Calculated properties

V2O3F2 in P-1
functional: r2SCAN+U
spin splitting between the valence band edges: 1.55 eV
spin splitting between the conduction band edges: 0.87 eV

La4CoO8 in Cmmm
functional: r2SCAN+U
spin splitting between the valence band edges: 0.05 eV
spin splitting between the conduction band edges: 0.16 eV

Bi11Co2O20 in P1
functional: r2SCAN+U
spin splitting between the valence band edges: 0.07 eV
spin splitting between the conduction band edges: 0.17 eV

Gd2V2O7 in P-1
functional: r2SCAN+U
spin splitting between the valence band edges: 2.51 eV
spin splitting between the conduction band edges: 0.63 eV

Na2Y2PaS6 in C2/m
functional: r2SCAN+rVV10
spin splitting between the valence band edges: 2.28 eV
spin splitting between the conduction band edges: 0.11 eV

MgTaF6 in C2/m
functional: DFT-r2SCAN
spin splitting between the valence band edges: 6.06 eV
spin splitting between the conduction band edges: 0.37 eV

CuCoBrCl3 in P1
functional: r2SCAN+U+rVV10
spin splitting between the valence band edges: 0.06 eV
spin splitting between the conduction band edges: 3.83 eV

K3Np3HfS8 in R-3m
functional: r2SCAN+rVV10
spin splitting between the valence band edges: 2.16 eV
spin splitting between the conduction band edges: 0.42 eV

K3Mg2MnF9 in P-3m1
functional: r2SCAN+U
spin splitting between the valence band edges: 2.88 eV
spin splitting between the conduction band edges: 0.34 eV

Mn4FeO8 in C2/m
functional: r2SCAN+U
spin splitting between the valence band edges: 1.02 eV
spin splitting between the conduction band edges: 0.92 eV

Np(IO3)4 in P42/n
functional: r2SCAN+rVV10
spin splitting between the valence band edges: 1.26 eV
spin splitting between the conduction band edges: 0.89 eV

Cu3Mn2F12·12H2O in P-1
functional: r2SCAN+U
spin splitting between the valence band edges: 0.95 eV
spin splitting between the conduction band edges: 2.05 eV

Nb3BrCl7 in Cm
functional: r2SCAN+rVV10
spin splitting between the valence band edges: 0.97 eV
spin splitting between the conduction band edges: 0.35 eV

MgZnV2O6 in Cm
functional: r2SCAN+U
spin splitting between the valence band edges: 1.57 eV
spin splitting between the conduction band edges: 0.72 eV

CuZn2Cl6 in C2/c
functional: r2SCAN+U+rVV10
spin splitting between the valence band edges: 0.07 eV
spin splitting between the conduction band edges: 3.38 eV

BaMg30MnO32 in P4/mmm
functional: r2SCAN+U
spin splitting between the valence band edges: 1.67 eV
spin splitting between the conduction band edges: 0.06 eV

CsNpTe2 in P63/mmc
functional: r2SCAN+rVV10
spin splitting between the valence band edges: 1.15 eV
spin splitting between the conduction band edges: 0.43 eV

Mg2MnPuO6 in R3
functional: r2SCAN+U
spin splitting between the valence band edges: 1.04 eV
spin splitting between the conduction band edges: 1.37 eV

Nd7VO4Se8 in Pbam
functional: DFT-r2SCAN
spin splitting between the valence band edges: 0.81 eV
spin splitting between the conduction band edges: 0.39 eV

C10H10CuN6O6 in P-1
functional: r2SCAN+rVV10
spin splitting between the valence band edges: 0.22 eV
spin splitting between the conduction band edges: 0.40 eV

Co6OF11 in P1
functional: r2SCAN+U
spin splitting between the valence band edges: 0.08 eV
spin splitting between the conduction band edges: 2.06 eV

Cu2PuBr6 in P21/c
functional: r2SCAN+U+rVV10
spin splitting between the valence band edges: 0.19 eV
spin splitting between the conduction band edges: 1.30 eV

GdRhTe in F-43m
functional: DFT-r2SCAN
spin splitting between the valence band edges: 0.22 eV
spin splitting between the conduction band edges: 0.34 eV

RbPtF6 in P-1
functional: DFT-r2SCAN
spin splitting between the valence band edges: 0.21 eV
spin splitting between the conduction band edges: 3.23 eV

CuFe5(PO4)6 in R3
functional: r2SCAN+U
spin splitting between the valence band edges: 0.02 eV
spin splitting between the conduction band edges: 0.90 eV

Na3ScNp2Se6 in C2/m
functional: r2SCAN+rVV10
spin splitting between the valence band edges: 1.65 eV
spin splitting between the conduction band edges: 0.33 eV

RbPuBrCl3 in C2/m
functional: r2SCAN+U
spin splitting between the valence band edges: 1.09 eV
spin splitting between the conduction band edges: 1.67 eV

huanghoite (BaCe(CO3)2F)
functional: r2SCAN+U
spin splitting between the valence band edges: 1.83 eV
spin splitting between the conduction band edges: 0.89 eV

MoO(PO4) in P4/n
functional: r2SCAN+U+rVV10
spin splitting between the valence band edges: 1.59 eV
spin splitting between the conduction band edges: 0.57 eV

ZnCrTi(PO4)3 in R3c
functional: r2SCAN+U
spin splitting between the valence band edges: 0.75 eV
spin splitting between the conduction band edges: 0.01 eV

Na9GdSi4S12 in C2
functional: DFT-r2SCAN
spin splitting between the valence band edges: 0.01 eV
spin splitting between the conduction band edges: 0.47 eV

Ca2Fe3Sb(PO4)6 in R3
functional: r2SCAN+U
spin splitting between the valence band edges: 0.06 eV
spin splitting between the conduction band edges: 0.10 eV